Computed values

Br-atom loss on electron ionization of gaseous VBr2 (products: VBr⁺ + Br + 2 e⁻) was studied in CCSD(T)//ωB97X-D3(BJ) (remark: not checked against measurements), where its thermochemical threshold at 0 K equals 11.62 eV.
One impact of a neutral 50 eV Ar atom on clean Si(100)-p(2×2) (buckled dimers) + 13.5 F/nm² (incident at 75° from the normal, on a line that passes 1.42 Å from F 0.9 Å above the top and 1.69 Å from F 0.3 Å above the top, slab at 0 K) was studied in r2SCAN molecular dynamics (remark: one trajectory, not a mean), where its maximum depth d_max of Ar below the topmost host atom (negative above it) equals -2.39 Å, its closest approach d_min of the incident particle to any F atom equals 1.79 Å, its closest approach d_min of the incident particle to any Si atom equals 2.66 Å, its maximum recoil energy Er,max of Si slab atoms equals 0.55 eV and its maximum recoil energy Er,max of F slab atoms equals 3.55 eV.
LiIrIn2 [Fm-3m] (r2SCAN-optimized geometry) was studied in r2SCAN with spin–orbit coupling + Boltzmann transport with a constant mean free path (remark: the same calculation in r2SCAN missed its lab check), where its normal Hall coefficient at 295 K (low field, negative for n-type conduction) equals 0.758 ×10⁻¹⁰ m³/C.
Within DFT-r2SCAN, N_C at the C core of the basal-plane 30° Shockley partial dislocation in SiC [P6_3mc] (4H polytype, Burgers vector 1/3⟨1-100⟩, line along ⟨11-20⟩, glide plane (0001), core structure: glide set, with its core atoms paired along the line, one defect per 12.3 Å of line) (remark: not checked against measurements) is found to have a core-site defect level (0/-1) above bulk Ev of 1.39 eV.
Within ωB97M-V without VV10//ωB97X-D3(BJ), gaseous PdMe2 (name: dimethylpalladium) (remark: not checked against measurements) is found to have an average static electronic dipole polarizability of 9.78 Å^3.
A Cu substitutional in diamond (C) (net spin moment: 2 μB for charge +1, 3 μB for charge 0) was studied in DFT-HSE06 (remark: the spin is unsure), where its mass-weighted structural difference ΔQ = (Σ mi ΔR_i²)^½ between charge states +1 and 0 equals 0.85 amu^½ Å and its largest atom displacement on changing charge state, +1/0 equals 0.09 Å.
Within PBE0-D3(BJ)//ωB97X-D3(BJ), the gas-phase dissociative electron attachment e⁻ + AlClBr → AlBr⁻ + Cl (remark: not checked against measurements) is found to have a thermochemical threshold at 0 K of 2.73 eV.
Within optB88-vdW//r2SCAN+rVV10, trimethylaluminium adsorbed on a full inhibitor layer of (dimethylamino)trimethylsilane (bound by SiMe3(NMe2) → SiC5H14N* + ½ H2; 1.9 per nm²) on Ru(0001) (clean surface) (cell footprint 1.57 nm²) (remark: not checked against measurements; the inhibitors move aside, over an unknown barrier) is found to have a non-dissociative adsorption energy (negative if bound) of -0.80 eV.
Within rev-vdW-DF2, the transfer of one hydrogen atom from adsorbed C2H4 to the Mo/N-terminated β-Mo2N(001) surface to leave adsorbed CH2CH is found to have a dTS(C-H), breaking bond of 1.74 Å, a ν_imag of the transition state (magnitude, slab frozen) of 701 cm⁻¹, a net charge on the adsorbate at the saddle point (Bader partitioning) of -0.96 e and a ZPE correction to the forward barrier of -0.12 eV.
Within r2SCAN+rVV10, bis(cyclopentadienyl)ruthenium adsorbed on a full inhibitor layer of acetic acid (bound by AcOH + OH* → C2H3O2* + H2O; 0.7 per nm²) on methylated amorphous SiO2 as a model for SiOCH, with 2.8 Si–CH3 nm⁻² and 1.4 OH nm⁻² (cell footprint 1.45 nm²) (remark: not checked against measurements; one patch of a glass that a learned potential made; the slab may have a lower form) is found to have a non-dissociative adsorption energy (negative if bound) of -0.57 eV.
one Mo atom on free-standing monolayer 1H-MoS2 with Nb in place of one Mo was studied in RPBE on r2SCAN+rVV10 geometries (remark: not checked against measurements; a trap on the path costs more to leave; assumes that the spin changes freely), where its Eb for penetration through the sheet, from the landing site equals 2.88 eV.
F on O's site in amorphous InGaZnO4 was studied in HSE06 (relaxed in HSE06) (remark: a learned potential made the glass; not checked against measurements; some sites trap no further electrons; some of its traps are shallow in r2SCAN, and may ionise in a larger cell), where its standard deviation of the (+1/-1) charge transition level over sites equals 0.38 eV.
Al-substituted polar orthorhombic HfO2 with Al on 6.25% of cation sites and 1.56% of the O sites vacant to compensate it ((111) film, +2% biaxial strain, Hf30Al2O63 SQS cell, homogeneous polarization switching via Pbcm with O crossing the cation planes) was studied in r2SCAN+rVV10, where its volume per cation at the transition state equals 33.22 Å^3 and its theoretical bandgap energy (at the transition state) equals 4.0 eV.
Within rev-vdW-DF2, BHN(CH3)2 adsorbed on the Mo (321) facet is found to have a total net Bader charge summed over the adsorbate atoms of -0.72 e, a change in work function due to adsorption of one adsorbate per 1.11 nm² of -0.63 eV and a highest adsorbate normal-mode frequency (harmonic approximation) of 3010 cm⁻¹.
An O atom (bonded to 3 Ga; 3.46 Å from the defect) at interstitial H (charge -1; as a hydroxyl; nearest metals Ga at 2.4 Å, Ga at 2.7 Å, Ga at 2.8 Å, Ga at 2.9 Å and Ga at 3.1 Å) in amorphous Ga2O3 was studied in HSE06 on r2SCAN geometries (remark: such values missed their lab check; a learned potential made the glass; metals trap two of the electrons, and in HSE06 such forms are almost never as stable as charge +1), where its electric quadrupole coupling constant C_Q of the O-17 nucleus equals 4.29 MHz.
Within LAK on r2SCAN geometries, an O atom (neighbours Zn at 1.92 Å (which has 4 O), In at 2.06 Å (6 O), In at 2.13 Å (6 O), In at 2.23 Å (5 O); 3.37 Å from the defect) at an O vacancy holding one H (charge -1; as H on metal; the missing O was bonded to 1 In and 2 Ga; nearest metals Ga at 1.9 Å, In at 2.0 Å, Ga at 2.7 Å, Zn at 3.1 Å and Zn at 3.3 Å) in amorphous In-Ga-Zn-O (In:Ga:Zn = 2:1:1) (remark: such values missed their lab check; a learned potential made the glass; it may ionize in a larger cell; metals trap two of the electrons, and in HSE06 such forms are almost never as stable as charge +1) is found to have an electric quadrupole coupling constant C_Q of the O-17 nucleus of -1.56 MHz and a ηQ of 0.39.